crystal & system & method & remark & isotropic hyperfine constant a of iron-57 [MHz] & ⁵⁷Fe dipolar hyperfine parameter A$_{dip}$ (A∥ = A$_{iso}$ + 2A_dip) [MHz] \\
\hline
monoclinic hafnium dioxide & Fe$_{\mathrm{i}}$ defect, charge +1, spin 3/2, about Ci symmetry, nucleus: Fe with 4 O at 2.01 to 2.04 Å and 2 Hf at 2.48 Å, part of the defect and with the most spin & HSE06 & transition-metal guests' couplings missed their lab check; the orbital term is left out, and may be large & -20.8 & -8.51 \\
silicon & nearest-neighbor Zn$_{\mathrm{Si}}$–Fe$_{\mathrm{i}}$ pair, charge 0, spin 2, about Cs symmetry, nucleus: Fe with 1 Zn at 2.41 Å and 9 Si at 2.48 to 2.91 Å, part of the defect and with the most spin & DD-PBE0 on HSE06 geometries & transition-metal guests' couplings missed their lab check; the orbital term is left out, and may be large & -9.37 & -1.74 \\